DFT results

1. monoclinic HfO₂, C-for-O substitution complexed with a W-for-Hf substitution, charge -1, spin 1/2, on the O site with 4 Hf at a mean 2.20 Å, about C1 symmetry, nucleus: Hf with 6 O at 2.06 to 2.24 Å and 1 C at 2.29 Å, 3.53 Å from the atom with the most spin: PBEsol on HSE06 geometries (remark: hardly checked against measurements for such a metal; the isotropic part lacks core polarization) isotropic ¹⁷⁷Hf hyperfine coupling a -5.64 MHz, axial ¹⁷⁷Hf hyperfine coupling b (A∥ = a + 2b) -0.62 MHz
2. adlayer of vtms on Al/Cu-terminated η2-CuAl(001) (axes b < c < a), 1.48 nm² cell, vtms: vinyltrimethylsilane, SiC5H12: optB88-vdW//rev-vdW-DF2 (remark: not checked against measurements; the surface itself rearranges; a forced packing, past saturation) mean adsorption energy per adsorbate (negative if bound) (3.4 per nm²) -0.98 eV
3. N-doped Pca2₁ ZrO₂ with N substituting on 3.12% of the anion sublattice and compensating O vacancies on 1.56% of O sites, (001) film at -2% biaxial strain, Zr32O61N2 cell, lowest unconstrained path found for polarization reversal in 32 formula units: HSE06 on r2SCAN+rVV10 geometries (remark: not checked against measurements) switching barrier 28.8 meV per formula unit
4. an In dangling bond (backed by two P and one O) near the interface of HfO2 on In-terminated InP(001), 0.9 Å into the InP from interface 2, the lower cation-terminated (001) face of InP against HfO2, total charge 0, reaction: In-H → bare In + H in a nearby bond: r2SCAN + harmonic transition-state theory (remark: one path at one site in one model; the bonds that change differ from those named; the products have a lower arrangement; only H's modes are counted; no tunnelling; not checked against measurements) kinetic isotope effect on the reverse rate, hydrogen over deuterium (at 125 °C) 2.4, kinetic isotope effect on the reverse rate, hydrogen over deuterium (at 400 °C) 1.8
5. atomic O adsorbed on Ru(0001) precovered with 5.9 CH3 per nm², 1.02 nm² cell: rev-vdW-DF2 net Bader charge on the adsorbate -0.88 e, work function change on adsorption 0.37 eV, highest harmonic wavenumber of the adsorbate 466 cm-1
6. gas-phase abstraction Ti(CH3CH(CH3)O)4 + H → Ti(CH3CH(CH3)O)3(CH3C(CH3)O) + H2: r2SCAN-D4//ωB97X-D3(BJ) (remark: the same calculation in ωB97M-V missed its lab check on activation energies) activation enthalpy at 298 K (from separated reactants, doublet path) -22.8 kJ/mol
7. gas-phase insertion WH2Cp2 + SiHCl → WH(SiH2Cl)Cp2: PW6B95-D3(BJ)//ωB97X-D3(BJ) (remark: the same calculation in ωB97M-V missed its lab check on transition metals' reaction enthalpies) reaction enthalpy at 298 K -252.0 kJ/mol
8. a-Ga-Zn-O (cation ratio Ga:Zn = 1:1), O atom (bonded to 2 Ga and 1 Zn; 2.46 Å from the defect) at interstitial H (charge -1; as H on metal; nearest metals Zn at 1.6 Å, Ga at 1.8 Å, Zn at 2.4 Å, Ga at 3.0 Å and Zn at 3.1 Å): r2SCAN (remark: such values missed their lab check; a learned potential made the glass; usually not the lowest form at this charge) quadrupole coupling C_Q of ¹⁷O 5.25 MHz, field-gradient asymmetry η 0.72